{"formula": "ordered Si0.75Ge0.25", "sg": "No. 9", "xc": "GFN1-xTB (tight binding)", "density of states within about 0.4 eV of the Fermi level [states/eV per atom]": 0.183, "energy of mixing from Si and Ge in the Ia-3 structure [meV/atom]": -75.35}
{"formula": "MoBaAs2O8", "sg": "No. 12", "xc": "PBEsol", "density [g/cm³]": 4.699, "mean distance to the nearest neighbour [Å]": 1.818, "lattice constant a [Å]": 8.365, "lattice constant b [Å]": 5.563, "lattice constant c [Å]": 7.783, "β of the conventional cell [°]": 94.09}
{"formula": "CsCl-type HgLi (110) surface", "sg": "No. 221", "case": "4.6 Å film", "xc": "WC", "calculated band gap [eV]": 0.00}
{"formula": "orthorhombic perovskite ScLaO3 (001) surface", "case": "5.6 Å film", "xc": "r²SCAN+D3(BJ)-ATM", "ionization potential [eV]": 5.78}